Simulation summary

TlCu2InSe4 (space group I-42m) was studied in DFT-r2SCAN, where its volume equals 25.2 Å³ per atom.

Within r2SCAN+rVV10, TlSnSbSe3 (space group C2/m) is found to have a volume of 27.5 Å³ per atom.

Within r2SCAN+rVV10, TaPO₂N₂ (space group C2/c, No. 15) is found to have a volume of 10.1 Å³ per atom.

thallium iodate (TlIO₃) (space group Pnma, No. 62) was studied in r2SCAN+rVV10, where its volume equals 17.9 Å³ per atom.

AgLa₂CoO₆ (space group P2₁/c, No. 14) was studied in DFT-PBE, where its volume equals 13.1 Å³ per atom.

MnCoRhSi (space group F-43m, No. 216) was studied in DFT-PBE, where its volume equals 12.4 Å³ per atom.

MnVSe₂ (space group R3m, No. 160) was studied in DFT-r2SCAN, where its volume equals 21.4 Å³ per atom.

LiNiFeO₃ (space group C2, No. 5) was studied in r2SCAN+U, where its volume equals 8.9 Å³ per atom.